Q: What does SevenNet-0 (machine-learned potential) give for LaCaBi in I4/mmm, no. 139?
A: The heat of formation is -0.7 eV/atom.